{"formula": "clean Si(111)-2×2 with adatoms", "case": "band of the symmetric Si-H stretch of SiH3 bonded to Si (one mode per cell) at the reacting site after the step SiH4(g) → SiH3* + H* (at an adatom and the nearest rest atom (bare Si and bare Si)), A_cell = 1.5 nm²", "xc": "rev-vdW-DF2", "remark": "the product may have lower forms", "harm. freq. [1/cm]": 2117}
{"formula": "a-SiO2 terminated by OH at an areal density of 4.1 nm⁻²", "case": "band of the skeletal bend at C bonded to two C and Si (mixed with the C-C stretch of CH bonded to two C; Si-C stretch of C bonded to two C and Si; one mode per cell) at the reacting site after the step O-H* + SiPh(OMe)3 → O-SiPh(OMe)2* + MeOH, A_cell = 1.5 nm²", "xc": "rev-vdW-DF2", "remark": "such values missed their lab check in r2SCAN+rVV10; one small patch, and a learned potential made the glass; the product may have lower forms", "harm. freq. [1/cm]": 1117}